DFT results

When a Cd-on-Ga substitution (site 3 of 3) in InGa3Se4 in P63mc, #186 (1 out of 18) is calculated with rVV10, the theoretical gap between filled and empty levels is 0.000 eV.

We ran vdW-DF on a Re-on-Sn substitution in stannite-type CZTSe (1 out of 5) (remark: doubtful: the moment doesn't fit the electron count, so bands are partly filled on this k-mesh) and found that its theoretical gap between filled and empty levels is 0.000 eV.

When a neutral Hf vacancy (site 2 of 2) in Hf3TiSe8 in P-3m1 (36-atom cell) is calculated with HSE06+D3(BJ), the theoretical gap between filled and empty levels is 0.000 eV.

When CuHg2GaTe4 in I-4, #82 is calculated with SOGGA, the theoretical gap between filled and empty levels is 0.000 eV.

When a vanadium-on-Mn substitution in β-Mn3Al9Si (1 out of 6) is calculated with r²SCAN0 (remark: doubtful: the moment doesn't fit the electron count, so bands are partly filled on this k-mesh), the theoretical gap between filled and empty levels is 0.000 eV, the net spin moment of the cell is 6.503 μB and the largest spin moment on one atom is 2.713 μB.

We ran DFT (PBEsol) on a neutral Ga-on-P antisite (site 1 of 2) in Ga4P2AsSb in Pm (32-atom cell) and found that its theoretical gap between filled and empty levels is 0.000 eV.

We ran HISS on a Nb-on-In substitution in zinc-blende indium arsenide (with 6.25% niobium) and found that its theoretical gap between filled and empty levels is 0.917 eV, its net spin moment of the cell is 2 μB and its largest spin moment on one atom is 1.428 μB.

When a neutral B vacancy (site 1 of 5) in Al3B5N5P3 in Cm (32-atom cell) is calculated with HSE06+D3(BJ), the theoretical gap between filled and empty levels is 0.000 eV.

We ran r²SCAN0 on a Se-on-vanadium substitution in CaV2O6 (calcium metavanadate) in C2/m, #12 (1 out of 6) and found that its theoretical gap between filled and empty levels is 2.498 eV, its net spin moment of the cell is 1 μB and its largest spin moment on one atom is 0.152 μB.

When a Nb-on-Si substitution in hexagonal tungsten disilicide in P6222, #180 (1 out of 18) is calculated with BEEF-vdW, the theoretical gap between filled and empty levels is 0.000 eV.

We ran DSH on a neutral vacant Hf site in Li2HfTeO6 in R3, #146 (periodic cell with 70 atoms) and found that its theoretical gap between filled and empty levels is 2.208 eV, its net spin moment of the cell is 4 μB and its largest spin moment on one atom is 0.767 μB.

We ran HISS on Co substituting for Si in Si2N2O in Cmc21 (1 in 16) and found that its theoretical gap between filled and empty levels is 2.355 eV, its net spin moment of the cell is 5 μB and its largest spin moment on one atom is 3.009 μB.

We ran HSE06 hybrid DFT on a Cd-on-In substitution in ScInS2 in R-3m, #166 (1 out of 7) (remark: doubtful: the moment doesn't fit the electron count, so bands are partly filled on this k-mesh) and found that its theoretical gap between filled and empty levels is 0.000 eV, its net spin moment of the cell is 0.750 μB and its largest spin moment on one atom is 0.227 μB.

When an Ir-on-vanadium substitution in YVO4 (yttrium orthovanadate) in I41/amd, #141 (with 25% iridium) is calculated with DFT-LDA, the theoretical gap between filled and empty levels is 0.324 eV.

When a neutral O vacancy (2-fold site) in BaTl2Cr2O8 in R-3m (26-atom cell) is calculated with HSE06 hybrid DFT, the theoretical gap between filled and empty levels is 2.438 eV, the net spin moment of the cell is 2 μB and the largest spin moment on one atom is 1.903 μB.

We ran HSE06 hybrid DFT on a Se-on-Te substitution in ScSbTe in I4/mmm, #139 (1 out of 10) and found that its theoretical gap between filled and empty levels is 0.000 eV.

When PbSe2 (lead diselenide) in I4/mcm, #140 is calculated with HSEsol, the theoretical gap between filled and empty levels is 0.049 eV.

We ran DFT (PBEsol) on N substituting for C in Si4CGe3 in Pmm2 (1 in 4) and found that its theoretical gap between filled and empty levels is 0.000 eV.

When C substituting for P in Hg2GeSiP4 in I-4 (1 in 20) is calculated with HSE06 hybrid DFT, the theoretical gap between filled and empty levels is 0.000 eV.

When a Mo-on-Al substitution in Al6Ge5 in R-3c, #167 (1 out of 24) is calculated with HSE06 hybrid DFT, the theoretical gap between filled and empty levels is 0.000 eV.

When a Ni-on-Mn substitution in MnRh2S4 in I41/amd, #141 (1 out of 4) is calculated with SOGGA11, the theoretical gap between filled and empty levels is 0.000 eV.

We ran DFT (PBEsol) on neutral H at an interstitial site in Ca2LaFeO6 in R-3, #148 (periodic cell with 40 atoms) (remark: not the ground state) and found that its theoretical gap between filled and empty levels is 0.000 eV.

When Ge substituting for In (site 3 of 4) in In4TeS3 in Pm (12.5% Ge) is calculated with DFT-LDA, the theoretical gap between filled and empty levels is 0.000 eV.

When a neutral vacant S site (5-fold site) in Sr4GeS5 in I4, #79 (periodic cell with 40 atoms) is calculated with mBEEF, the theoretical gap between filled and empty levels is 1.400 eV.

We ran B3LYP on Au substituting for Ta in Ca2Ta2O7 in Fd-3m (1 in 8) and found that its theoretical gap between filled and empty levels is 1.619 eV.

When a Cd-on-In substitution (next to 4 Sb) in In2Al2AsSb3 in Pm, #6 (1 out of 8) is calculated with HSE06 hybrid DFT, the theoretical gap between filled and empty levels is 0.000 eV.

When a neutral vacant Sn site (site 2 of 2) in MgPbSn4Se6 in P2/m, #10 (periodic cell with 24 atoms) is calculated with HSE06 hybrid DFT, the theoretical gap between filled and empty levels is 0.000 eV.

We ran DFT-LDA on a neutral vacant S site (site 4 of 8) in Sn3Pt2S8Se2 in P3m1, #156 (periodic cell with 60 atoms) and found that its theoretical gap between filled and empty levels is 0.188 eV.

We ran HSE06 hybrid DFT on a neutral Cu interstitial in HfSn3O8 in P2 (24-atom cell) and found that its theoretical gap between filled and empty levels is 0.000 eV.

We ran r²SCAN+rVV10 on Ag substituting for Nb in LiNbO2 in P63/mmc (1 in 8) and found that its theoretical gap between filled and empty levels is 0.152 eV.

When a Zr-on-Cu substitution (site 1 of 2) in enargite-type copper selenophosphate (1 out of 12) is calculated with HSE06 hybrid DFT, the theoretical gap between filled and empty levels is 0.000 eV.

We ran r2SCAN meta-GGA on a Ti-on-Hf substitution (site 1 of 3) in Hf5RuZn4 in P4/mmm, #123 (1 out of 20) and found that its theoretical gap between filled and empty levels is 0.000 eV.